Computed values

Compound & Symmetry & Case & Method & Remark & Density of states within about 0.4 eV of the Fermi energy [states/eV per atom] \\
\hline
Pt$_2$Cu$_5$Zn & Pbam, no. 55 & - & optB86b-vdW & - & 0.249 \\
ScSe & P6$_3$/mmc, no. 194 & neutral vacant Se site (site 1 of 2), 32-atom cell & optB88-vdW & - & 0.610 \\
PdSn$_2$ & Fm-3m, no. 225 & - & DFT-PBEsol & doubtful & 0.398 \\
WAl$_2$ & Fmmm, no. 69 & - & LDA (VWN) & - & 0.828 \\
In2AlBSb4 & P1 & neutral B vacancy, 32-atom cell & HISS & - & 0.128 \\
Hf$_4$AuGeN$_2$ & P-6m2, no. 187 & neutral vacant Au site, 32-atom cell & DFT-PBEsol & - & 0.432 \\
1T-SiTe2 & P-3m1 & Al substituting for Si, 6.25% Al & HSE06+D3(BJ) & - & 0.337 \\
AgPd$_5$Al$_9$ & R3, no. 146 & - & optB88-vdW & - & 0.221 \\
Sc$_4$MoAl$_3$ & I4/mmm, no. 139 & Ti incorporated on the Sc sublattice, 5% Ti & hybrid DFT (HSE06) & doubtful: the average over energy may be far from the value at the Fermi level itself, and can even change the other way & 0.350 \\
ZrAgCu & P-6m2 & Nb substituting for Zr, 1 in 12 & SG4 & - & 0.620 \\
MgSc2In & Cmcm & - & optB88-vdW & - & 0.835 \\
Sc$_2$AgGa & P4/mmm, no. 123 & Ge incorporated on the Ga sublattice, 1 in 8 & DFT-PBEsol & - & 0.762 \\